Simulation summary

DFT (r2SCAN) gives Rb2TeCl4I2 (space group No. 87) a conduction-band effective mass of 0.68 m₀.

DFT (r2SCAN) predicts that Cu2SrSiS4 (space group No. 121) (remark: doubtful) has a conduction-band effective mass of 0.51 m₀.

DFT (r2SCAN) predicts that Zn3CdSeTe3 (space group No. 25) has a conduction-band effective mass of 0.11 m₀.

MN15-L gives InScN2 (space group No. 156) a conduction-band effective mass of 0.18 m₀.

DFT (r2SCAN) predicts that AuSbO4 (space group I-4) has a conduction-band effective mass of 0.49 m₀.

DFT (r2SCAN) predicts that AuBa2O2F (space group No. 166) has a conduction-band effective mass of 0.73 m₀.

DFT (LDA) gives ZnSeSC2O6F6 (space group No. 146) a conduction-band effective mass of 1.12 m₀.

DFT (r2SCAN) gives Zn4MgTe3Se2 (space group No. 1) a conduction-band effective mass of 0.13 m₀.

LAK gives Zn3CdSe2STe (space group No. 8) a conduction-band effective mass of 0.16 m₀.

r2SCAN+rVV10 predicts that TlLiS (space group No. 129) has a conduction-band effective mass of 0.27 m₀.

r2SCAN+rVV10 gives ZnTl2SnP4 (space group I-42m) (remark: doubtful: the gap is so narrow that the bands may be inverted) a conduction-band effective mass of 0.02 m₀.

DFT (r2SCAN) gives CdBiS2I (space group C2/m) a conduction-band effective mass of 0.34 m₀.

DFT (LDA) gives HfSc2BaO6 (space group No. 146) a conduction-band effective mass of 1.74 m₀.

r2SCAN+D4 predicts that LuLiC2O6 (space group No. 148) has a conduction-band effective mass of 1.04 m₀.

AK13 gives Hg2ZnRb3Cs3Te3 (space group No. 44) a conduction-band effective mass of 0.74 m₀.

DFT (LDA) predicts that RhNaTl2F6 (space group No. 225) has a conduction-band effective mass of 0.76 m₀.